When W4Cu3 (space group Fmm2) is calculated with PBE, the formation energy is 0.3 eV atom⁻¹.
When O4 Si1 Sn1 (space group I41md) is calculated with PBEsol, the formation energy is -2.1 eV atom⁻¹.